{"formula": "CuMnGaS3", "sg": "#8", "case": "(100)-oriented surface", "xc": "DFT (r2SCAN)", "remark": "may be polar", "surface energy γ [J/m²]": 0.66}